compound; space group; functional; calculated largest eigenvalue gap in the neighborhood of the Fermi level [eV]; calculated highest occupied to lowest unoccupied eigenvalue gap [eV]
CsTlI4; P21/c; GGA-PBEsol; 1.773; 1.080